DFT results

BaGaSr₂ (P4mm)
functional: PET-OMAD-S (machine-learned potential)
lowest q = 0 optical phonon frequency ν_opt (minus sign if imaginary): 50.15 cm^-1

AlLaSn (P4/nmm)
functional: MACE-MPA-0 (machine-learned potential)
remark: without LO-TO splitting
highest optical phonon frequency at Γ: 229 cm^-1